First-principles data

pristine TiN(100), reaction [C2H3O2]* + Mo(CO)6 → [C2H3O2]Mo(CO)5* + CO at a full inhibitor layer of acetic acid (bound by AcOH → C2H3O2* + ½ H2; 5.6 per nm²), 1.78 nm² cell / r2SCAN+rVV10 (remark: other bonds change too) / interatomic distance between the reacting molybdenum and oxygen atoms at the transition state: 2.63 angstrom / interatomic distance between the reacting molybdenum and carbon atoms at the transition state: 2.68 angstrom
clean W(110) surface, reaction MoO2Cl2 → MoOCl2* + O* at a full inhibitor layer of butanethiol (bound by BuSH → C4H9S* + ½ H2; 6.1 per nm²), less one molecule per cell,, 1.48 nm² cell / r2SCAN+rVV10 (remark: the reference layer relaxed to a lower form) / interatomic distance between the reacting molybdenum and oxygen atoms at the transition state: 2.62 angstrom / interatomic distance between the reacting molybdenum and tungsten atoms at the transition state: 3.28 angstrom / interatomic distance between the reacting oxygen and tungsten atoms at the transition state: 2.02 angstrom
native cobalt oxide, modelled as wurtzite CoO(0001) with 5.7 bridging OH/nm², reaction MoCl5 → MoCl4* + Cl* at a full inhibitor layer of 3-hexyne (bound by hexyne + H* → C6H11*; 2.8 per nm²), less one molecule per cell,, 1.40 nm² cell / r2SCAN+rVV10 / interatomic distance between the reacting molybdenum and oxygen atoms at the transition state: 1.69 angstrom / interatomic distance between the reacting chlorine and cobalt atoms at the transition state: 2.28 angstrom / interatomic distance between the reacting molybdenum and chlorine atoms at the transition state: 3.29 angstrom